Calculated properties

monoclinic Bi$_{2}$O$_{3}$ ([100] axis strained uniaxially by +2%) was studied in evGW0@r2SCAN, where its calculated minimum direct band gap equals 3.466 eV. Experiment gives unstrained Bi2O3 (β, tetragonal, P-421c) a band gap of 2.58 eV.